Calculations on a (11-20)-oriented Co5Cu2 surface (R-3m) (4.9 Å film) with r2SCAN+rVV10 (remark: doubtful: it includes the strain energy of another functional's geometry) yield a surface energy γ of 2.7 J/m².

Calculations on a (101)-oriented Cr2Rh3Zn surface (P4/mmm) (11.3 Å film) with r²SCAN (remark: doubtful) yield a surface energy γ of 2.2 J/m².

Calculations on the (110) surface of LuCrO4 (I41/amd) (7.4 Å film) with r²SCAN yield a surface energy γ of 0.9 J/m².

With vdW-DF3-opt1, we obtain for a (11-20)-oriented La3N2S surface (P-3m1) (3.8 Å film) (remark: doubtful: it includes the strain energy of another functional's geometry) a surface energy γ of 1.0 J/m².